{"formula": "Fm-3m KH(100) on Fm-3m SrSe(100)", "xc": "r²SCAN+rVV10 with HSE06 band edges", "valence offset (film less substrate) [eV]": -1.02, "conduction offset (film less substrate) [eV]": 0.548}